DFT results

Formula; Symmetry; Functional; Calculated Eg (with SOC) [eV]
FrZn3F9; P6/mmm; HSE; 0.00
FePd14Au; Amm2; r²SCAN; 0.00